First-principles data

* tetragonal La₂ZnN₂ [I4/mmm, tetragonal]: PET-MAD-S 1.6 (machine-learned potential) volume 17.7 Å³ per atom